Relaxed structures from a DFT study of O on Sb's site at the Sb core of the 90° Shockley partial in AlSb (F-43m)

They can include metastable forms and reference structures, such as a clean host or a free molecule. Learned potentials proposed many of the starting structures, and made any amorphous part.

The defect in the dipole's cell (Al288OSb287, charge -1), relaxed in r2SCAN:
576
Lattice="21.3824 -21.4636 0.0156 23.9224 21.4636 -0.0279 0 0 17.4789" pbc="T T T"
Sb 22.244 -18.337 0.011
Al 24.742 -17.433 0.017
Sb 24.634 -14.755 0.014
Al 19.598 -13.849 0.011
Al 27.121 -13.814 0.013
Sb 11.953 -11.195 0.016
Sb 19.568 -11.167 0.011
Sb 27.092 -11.152 0.014
Al 22.098 -10.276 0.011
Al 29.601 -10.275 0.008
Sb 22.138 -7.597 0.014
Sb 29.628 -7.617 0.016
Al 9.371 -6.669 0.018
Al 17.094 -6.69 0.005
Al 24.663 -6.694 0.012
Sb 9.274 -3.988 0.022
Sb 17.23 -4.011 0.002
Al 4.163 -3.121 0.012
Al 19.801 -3.127 0.004
Sb 20.163 -0.465 0.004
Al 1.229 0.453 0.021
Sb 23.025 3.125 0.005
Sb 38.578 3.082 -0.001
Sb 15.63 3.275 0.001
Al 33.27 3.856 0.018
Al 25.566 4.03 -0.001
Al 18.126 4.082 0.011
Sb 33.32 6.587 0.008
Sb 18.202 6.736 0.015
Sb 25.689 6.708 0.004
Al 35.855 7.549 -0.013
Al 20.703 7.618 0.008
Al 28.23 7.589 0.003
Sb 13.203 10.292 -0.012
Sb 20.725 10.285 0.011
Sb 28.266 10.274 0.001
Al 15.723 11.112 0.041
Al 23.229 11.188 -0.001
Al 30.801 11.168 0.008
Sb 23.182 13.864 -0.009
Sb 30.771 13.857 -0.005
Al 18.184 14.693 -0.002
Al 25.694 14.759 -0.012
Sb 25.569 17.436 -0.026
Al 32.149 -6.778 0.101
Sb 3.781 -0.451 0.092
Al 8.656 0.437 0.066
Sb 15.712 13.762 0.097
Al 34.699 -3.352 0.209
Al 15.092 0.684 0.325
Sb 35.155 -0.723 0.6
Al 12.728 0.671 1.409
Sb 37.808 -0.656 1.901
Sb 13.326 -3.888 2.024
Al 13.263 -6.597 2.12
Al 30.998 -3.162 2.144
Sb 31.265 -0.495 2.09
Al 26.417 0.459 2.141
Al 42.802 0.472 2.144
Sb 11.936 3.182 2.064
Al 29.424 3.95 2.139
Al 7.062 4.078 2.146
Al 9.472 7.636 2.133
Sb 18.481 -18.325 2.183
Al 20.993 -17.422 2.196
Sb 20.87 -14.748 2.194
Sb 28.363 -14.724 2.179
Al 15.748 -13.894 2.191
Al 23.383 -13.856 2.196
Sb 15.75 -11.188 2.188
Sb 23.344 -11.18 2.195
Sb 30.828 -11.179 2.184
Al 33.351 -10.371 2.214
Al 18.292 -10.279 2.197
Al 25.851 -10.275 2.2
Al 10.694 -10.243 2.204
Sb 18.337 -7.588 2.205
Sb 25.885 -7.604 2.198
Sb 10.709 -7.524 2.198
Al 20.882 -6.701 2.198
Al 28.398 -6.723 2.191
Sb 28.498 -4.051 2.166
Sb 5.482 -3.996 2.208
Sb 21.043 -4.022 2.192
Al 38.25 -3.282 2.178
Al 15.974 -3.06 2.168
Al 23.599 -3.119 2.155
Al 8.012 -3.04 2.246
Sb 23.872 -0.448 2.191
Al 19.042 0.443 2.226
Sb 4.603 3.116 2.185
Sb 19.294 3.117 2.198
Sb 26.829 3.118 2.175
Al 37.169 3.88 2.173
Al 21.803 4.027 2.196
Al 14.379 4.167 2.157
Sb 37.127 6.605 2.169
Sb 21.924 6.704 2.196
Sb 29.508 6.652 2.17
Sb 14.442 6.812 2.193
Al 32.064 7.534 2.198
Al 16.964 7.601 2.204
Al 24.44 7.612 2.189
Sb 16.976 10.253 2.22
Sb 24.48 10.292 2.189
Sb 32.093 10.251 2.187
Al 19.468 11.165 2.197
Al 27.004 11.189 2.185
Sb 19.429 13.832 2.195
Sb 26.975 13.873 2.18
Al 21.92 14.742 2.182
Al 29.502 14.783 2.183
Sb 21.776 17.413 2.153
Al 24.27 18.324 2.158
Sb 23.936 20.999 2.169
Sb 33.35 -7.735 2.255
Al 35.843 -6.875 2.316
Sb 16.544 -0.435 2.266
Al 5.099 0.458 2.255
Sb 34.522 2.999 2.269
Sb 35.809 -4.232 2.421
Sb 7.702 -0.364 2.417
Al 33.742 0.415 2.541
Sb 12.771 -0.396 3.944
Al 38.907 0.441 4.177
Sb 14.512 -7.518 4.342
Sb 32.091 -4.266 4.3
Al 27.294 -3.12 4.339
Al 12.166 -2.996 4.269
Sb 27.581 -0.453 4.346
Sb 41.496 -0.463 4.258
Al 30.093 0.45 4.254
Sb 15.541 3.136 4.332
Sb 38.559 3.103 4.337
Al 41.099 4.022 4.334
Al 10.734 4.124 4.276
Sb 10.718 6.78 4.307
Al 20.538 18.332 4.342
Sb 22.249 -18.336 4.381
Al 24.749 -17.434 4.387
Sb 17.065 -14.76 4.371
Sb 24.626 -14.762 4.382
Al 19.594 -13.862 4.377
Al 27.124 -13.865 4.379
Sb 11.962 -11.189 4.384
Sb 19.565 -11.18 4.378
Sb 27.075 -11.199 4.381
Al 22.091 -10.288 4.38
Al 29.579 -10.328 4.373
Al 14.49 -10.231 4.364
Sb 29.572 -7.676 4.38
Sb 22.133 -7.61 4.379
Al 32.09 -6.895 4.419
Al 17.079 -6.655 4.39
Al 24.652 -6.702 4.377
Al 9.452 -6.545 4.388
Sb 39.474 -4.098 4.395
Sb 17.186 -3.965 4.397
Sb 24.779 -4.028 4.362
Sb 9.48 -3.81 4.395
Al 4.128 -3.136 4.383
Al 19.786 -3.109 4.381
Sb 3.773 -0.462 4.38
Al 15.269 0.443 4.425
Al 1.246 0.458 4.359
Al 22.689 0.455 4.41
Sb 23.041 3.122 4.377
Sb 30.662 3.085 4.376
Sb 8.239 3.261 4.364
Al 18.053 4.004 4.376
Al 25.581 4.031 4.36
Sb 33.324 6.627 4.417
Sb 18.167 6.676 4.388
Sb 25.704 6.713 4.367
Al 13.213 7.645 4.389
Al 20.672 7.586 4.38
Al 28.249 7.595 4.352
Al 35.872 7.558 4.363
Sb 13.208 10.289 4.409
Sb 20.704 10.26 4.382
Sb 28.295 10.291 4.36
Al 15.732 11.095 4.415
Al 23.211 11.171 4.376
Al 30.832 11.21 4.365
Sb 23.172 13.848 4.371
Sb 30.839 13.922 4.359
Al 18.186 14.699 4.39
Al 25.681 14.745 4.364
Sb 25.538 17.421 4.355
Sb 20.139 -0.446 4.47
Al 33.293 3.916 4.458
Sb 15.722 13.738 4.455
Al 34.512 -3.323 4.576
Al 8.82 0.67 4.704
Sb 34.003 -0.697 5.034
Al 11.181 0.662 5.79
Sb 31.38 -0.656 6.307
Al 30.942 -3.278 6.441
Sb 37.934 -0.513 6.421
Sb 11.907 3.18 6.447
Sb 15.774 -11.152 6.546
Al 13.261 -6.595 6.548
Sb 28.441 -4.091 6.535
Sb 13.32 -3.885 6.542
Al 42.756 0.453 6.465
Al 29.388 4.023 6.54
Al 14.395 4.066 6.535
Sb 37.195 6.695 6.547
Al 9.479 7.63 6.508
Al 27.005 11.165 6.549
Sb 26.967 13.849 6.545
Al 29.49 14.754 6.54
Al 24.263 18.335 6.545
Sb 23.941 21.014 6.512
Sb 18.455 -18.338 6.554
Al 20.976 -17.437 6.565
Sb 20.858 -14.758 6.568
Sb 28.361 -14.713 6.581
Al 23.375 -13.867 6.569
Al 15.798 -13.844 6.558
Sb 23.333 -11.189 6.569
Sb 30.83 -11.176 6.559
Al 18.314 -10.267 6.564
Al 25.841 -10.29 6.562
Al 33.338 -10.317 6.608
Al 10.698 -10.24 6.568
Sb 33.328 -7.669 6.639
Sb 18.359 -7.585 6.56
Sb 25.863 -7.62 6.567
Sb 10.71 -7.524 6.569
Al 35.844 -6.866 6.638
Al 28.373 -6.755 6.558
Al 20.903 -6.702 6.568
Sb 5.459 -4.031 6.556
Sb 21.041 -4.027 6.562
Al 38.213 -3.194 6.562
Al 7.975 -3.064 6.561
Al 23.585 -3.113 6.558
Al 15.937 -3.03 6.606
Sb 23.934 -0.45 6.578
Al 4.887 0.45 6.607
Al 18.831 0.45 6.642
Al 26.456 0.483 6.55
Sb 4.598 3.128 6.562
Sb 19.27 3.108 6.566
Sb 26.821 3.143 6.557
Sb 34.741 3.079 6.645
Al 21.795 4.012 6.558
Al 37.281 4.005 6.563
Al 7.066 4.089 6.577
Sb 14.419 6.742 6.577
Sb 21.92 6.692 6.562
Sb 29.497 6.705 6.555
Al 16.94 7.571 6.574
Al 24.441 7.596 6.555
Al 32.052 7.581 6.581
Sb 16.964 10.227 6.597
Sb 24.479 10.276 6.556
Sb 32.089 10.284 6.56
Al 19.459 11.145 6.571
Sb 19.428 13.812 6.571
Al 21.912 14.75 6.554
Sb 21.763 17.427 6.554
Sb 35.804 -4.22 6.689
Sb 7.376 -0.441 6.662
Sb 16.218 -0.356 6.783
Al 35.491 0.49 6.87
Sb 11.148 -0.426 8.303
Al 11.796 -3.026 8.628
Al 39.112 0.41 8.617
Al 30.368 0.462 8.632
Al 10.747 4.123 8.645
Sb 17.07 -14.75 8.749
Al 14.501 -10.26 8.737
Al 29.601 -10.274 8.74
Sb 14.545 -7.565 8.71
Sb 29.619 -7.608 8.747
Al 17.102 -6.685 8.747
Sb 32.215 -4.088 8.652
Sb 17.239 -4.007 8.744
Al 27.332 -3.093 8.72
Sb 41.632 -0.471 8.688
Sb 27.774 -0.438 8.675
Sb 8.306 3.133 8.732
Sb 23.032 3.125 8.748
Sb 30.707 3.117 8.706
Sb 38.578 3.069 8.741
Sb 15.633 3.272 8.745
Al 25.573 4.031 8.748
Al 41.099 4.029 8.726
Sb 25.693 6.707 8.747
Sb 10.709 6.781 8.699
Al 20.704 7.619 8.748
Al 35.876 7.572 8.734
Sb 28.27 10.269 8.743
Al 23.23 11.188 8.741
Al 30.802 11.169 8.749
Sb 23.183 13.864 8.738
Sb 30.772 13.858 8.735
Al 18.166 14.696 8.746
Al 25.695 14.758 8.731
Sb 25.57 17.436 8.723
Al 20.476 18.309 8.745
Sb 22.243 -18.336 8.753
Al 24.741 -17.431 8.758
Sb 24.634 -14.752 8.756
Al 19.599 -13.85 8.756
Al 27.121 -13.81 8.752
Sb 11.962 -11.177 8.758
Sb 19.571 -11.166 8.756
Sb 27.09 -11.146 8.753
Al 22.101 -10.274 8.759
Sb 22.148 -7.593 8.763
Al 32.127 -6.76 8.83
Al 9.372 -6.669 8.758
Al 24.677 -6.694 8.764
Sb 39.378 -4.11 8.786
Sb 9.276 -3.988 8.76
Sb 24.806 -4.012 8.757
Al 4.164 -3.119 8.755
Al 19.811 -3.123 8.754
Sb 3.775 -0.45 8.837
Sb 20.181 -0.462 8.754
Al 8.658 0.439 8.809
Al 1.221 0.453 8.766
Al 22.715 0.458 8.752
Al 33.328 3.923 8.803
Al 18.128 4.083 8.753
Sb 33.334 6.635 8.758
Sb 18.203 6.736 8.76
Al 28.235 7.583 8.752
Al 13.198 7.672 8.761
Sb 13.172 10.344 8.813
Sb 20.725 10.286 8.754
Al 15.713 11.104 8.777
Sb 15.694 13.749 8.803
Al 34.731 -3.289 8.923
Al 15.091 0.683 9.068
Sb 35.235 -0.669 9.266
Al 12.727 0.671 10.15
Al 30.829 -2.923 10.503
Sb 37.811 -0.664 10.685
Sb 13.325 -3.889 10.763
Sb 11.937 3.182 10.806
Sb 18.482 -18.323 10.931
Al 20.995 -17.417 10.939
Sb 20.877 -14.741 10.938
Sb 28.371 -14.698 10.922
Al 15.754 -13.89 10.934
Al 23.392 -13.844 10.94
Sb 15.755 -11.184 10.93
Sb 23.362 -11.167 10.941
Sb 30.827 -11.13 10.934
Al 18.296 -10.275 10.941
Al 25.873 -10.256 10.948
Al 10.697 -10.239 10.949
Sb 18.343 -7.583 10.948
Sb 10.71 -7.522 10.939
Al 20.89 -6.696 10.945
Al 13.264 -6.596 10.86
Sb 5.488 -3.995 10.947
Al 15.973 -3.062 10.906
Al 23.593 -3.103 10.949
Sb 23.955 -0.44 10.935
Sb 31.381 -0.398 10.945
Al 26.536 0.456 10.911
Al 42.777 0.47 10.895
Sb 4.61 3.128 10.925
Sb 19.297 3.118 10.938
Sb 26.846 3.123 10.922
Al 37.178 3.884 10.923
Al 21.806 4.029 10.936
Al 29.434 3.961 10.945
Al 7.068 4.098 10.888
Al 14.38 4.166 10.899
Sb 37.136 6.609 10.912
Sb 21.928 6.704 10.933
Sb 29.515 6.661 10.929
Sb 14.446 6.811 10.94
Al 16.965 7.611 10.945
Al 24.444 7.612 10.931
Al 9.477 7.671 10.881
Sb 24.484 10.291 10.928
Sb 32.094 10.261 10.932
Al 19.467 11.168 10.937
Al 27.008 11.188 10.926
Sb 19.417 13.836 10.939
Sb 26.978 13.872 10.92
Al 21.909 14.745 10.924
Al 29.504 14.784 10.923
Sb 21.774 17.416 10.91
Al 24.267 18.331 10.904
Sb 23.92 21.005 10.912
Al 33.297 -10.194 11.019
Sb 25.919 -7.582 10.953
Al 35.808 -6.897 11.001
Al 28.446 -6.72 10.954
Sb 21.041 -4.015 10.953
Sb 28.504 -4.037 10.951
Al 38.063 -3.31 10.995
Al 8.016 -3.038 10.985
Sb 16.546 -0.441 11.002
Al 19.042 0.445 10.966
Al 5.1 0.467 10.995
Sb 34.545 3.006 11.032
Al 32.069 7.548 10.957
Sb 16.973 10.264 10.961
Sb 33.24 -7.491 11.136
Sb 35.586 -4.294 11.203
Sb 7.702 -0.362 11.157
Al 33.93 0.376 11.288
Sb 12.769 -0.399 12.681
Al 12.164 -2.999 13.007
Sb 41.473 -0.455 13.018
Al 38.869 0.428 12.985
Al 10.736 4.133 13.014
Sb 10.72 6.792 13.045
Sb 22.267 -18.317 13.121
Al 24.768 -17.404 13.126
Sb 17.065 -14.76 13.114
Sb 24.661 -14.722 13.122
Al 19.595 -13.857 13.12
Al 27.162 -13.794 13.12
Sb 11.961 -11.196 13.126
Sb 19.572 -11.175 13.119
Sb 27.155 -11.104 13.125
Al 22.1 -10.279 13.122
Al 14.486 -10.234 13.105
Al 29.669 -10.166 13.122
Sb 22.149 -7.6 13.121
Sb 14.51 -7.521 13.082
Al 17.074 -6.655 13.129
Al 24.672 -6.69 13.13
Al 9.452 -6.545 13.129
Sb 39.421 -4.093 13.137
Sb 17.177 -3.966 13.14
Sb 24.835 -4.017 13.124
Sb 9.48 -3.81 13.134
Al 4.135 -3.13 13.119
Al 19.772 -3.105 13.128
Sb 3.771 -0.456 13.115
Sb 27.709 -0.443 13.127
Al 1.246 0.471 13.096
Al 22.707 0.458 13.135
Sb 15.548 3.123 13.062
Sb 23.043 3.126 13.115
Sb 38.555 3.097 13.089
Sb 8.242 3.268 13.103
Al 18.053 4.009 13.113
Al 25.585 4.028 13.109
Al 41.09 4.021 13.079
Sb 18.17 6.681 13.125
Sb 25.707 6.711 13.108
Al 35.87 7.548 13.108
Al 20.675 7.587 13.117
Al 28.249 7.599 13.106
Al 13.208 7.673 13.115
Sb 13.203 10.327 13.129
Sb 20.709 10.259 13.116
Sb 28.295 10.294 13.104
Al 23.214 11.172 13.112
Al 30.832 11.213 13.11
Sb 23.172 13.848 13.106
Sb 30.839 13.924 13.1
Al 18.159 14.705 13.128
Al 25.681 14.748 13.1
Sb 25.549 17.423 13.089
Al 20.495 18.339 13.075
Sb 29.748 -7.454 13.157
Al 27.362 -3.093 13.165
Sb 34.898 -1.087 13.238
Sb 20.151 -0.444 13.199
Al 15.268 0.434 13.159
Sb 30.679 3.041 13.152
Al 33.285 3.9 13.222
Sb 33.325 6.616 13.161
Al 15.731 11.125 13.152
Sb 15.689 13.765 13.181
Al 30.29 0.356 13.279
Al 32.185 -6.254 13.373
Al 34.06 -3.594 13.398
Al 8.822 0.675 13.44
O 32.387 -4.407 13.726
Al 11.182 0.663 14.527
Al 31.364 -3.425 15.014
Sb 28.717 -4.071 15.227
Sb 31.74 -0.724 15.229
Sb 37.858 -0.471 15.242
Al 42.759 0.456 15.207
Sb 11.91 3.179 15.18
Al 9.482 7.65 15.241
Sb 23.945 21.02 15.249
Sb 18.459 -18.334 15.294
Al 20.979 -17.431 15.303
Sb 20.867 -14.752 15.305
Sb 28.367 -14.698 15.318
Al 15.773 -13.868 15.297
Al 23.384 -13.855 15.307
Sb 15.763 -11.171 15.284
Sb 23.352 -11.178 15.306
Sb 30.835 -11.149 15.296
Al 18.303 -10.276 15.3
Al 25.862 -10.269 15.302
Al 33.328 -10.269 15.309
Al 10.695 -10.245 15.308
Sb 18.351 -7.592 15.297
Sb 25.891 -7.602 15.311
Sb 10.707 -7.529 15.309
Al 20.894 -6.704 15.303
Al 28.397 -6.708 15.312
Al 13.258 -6.599 15.287
Sb 5.461 -4.03 15.293
Sb 21.041 -4.029 15.296
Sb 13.314 -3.888 15.282
Al 7.976 -3.063 15.299
Al 23.588 -3.118 15.298
Al 38.132 -3.14 15.263
Al 15.928 -3.031 15.346
Sb 23.927 -0.453 15.302
Al 4.889 0.455 15.341
Al 26.454 0.467 15.287
Sb 4.604 3.136 15.299
Sb 19.269 3.109 15.302
Sb 26.822 3.132 15.298
Al 37.222 3.938 15.3
Al 21.792 4.014 15.294
Al 29.397 4.004 15.301
Al 7.071 4.101 15.313
Al 14.401 4.056 15.258
Sb 37.169 6.645 15.288
Sb 14.43 6.727 15.28
Sb 21.92 6.694 15.299
Sb 29.497 6.691 15.298
Al 16.942 7.582 15.308
Al 24.44 7.597 15.292
Al 32.049 7.572 15.322
Sb 16.966 10.241 15.331
Sb 24.479 10.277 15.293
Sb 32.087 10.277 15.3
Al 19.465 11.144 15.302
Al 27.003 11.17 15.288
Sb 19.426 13.809 15.295
Sb 26.966 13.852 15.282
Al 21.909 14.752 15.285
Al 29.49 14.756 15.279
Sb 21.772 17.429 15.262
Al 24.268 18.34 15.269
Sb 33.337 -7.606 15.361
Al 35.864 -6.849 15.416
Sb 35.728 -4.219 15.402
Sb 7.376 -0.441 15.395
Al 18.828 0.452 15.368
Sb 34.689 2.947 15.366
Sb 16.216 -0.358 15.517
Al 35.203 0.266 15.498
Sb 11.148 -0.425 17.04
Al 30.248 0.27 17.228
Sb 14.539 -7.573 17.449
Sb 39.413 -4.115 17.424
Sb 24.865 -4.024 17.449
Al 27.422 -3.127 17.399
Al 11.793 -3.026 17.368
Sb 41.643 -0.471 17.432
Al 39.136 0.438 17.351
Sb 30.672 2.978 17.423
Al 10.747 4.117 17.377
Sb 10.711 6.774 17.423
Al 20.498 18.31 17.447
Sb 17.068 -14.746 17.485
Al 14.492 -10.271 17.473
Sb 32.19 -4.13 17.469
Sb 27.661 -0.467 17.452
Al 22.689 0.46 17.468
Sb 8.305 3.13 17.466
Al 41.096 4.036 17.461
Al 13.213 7.634 17.459
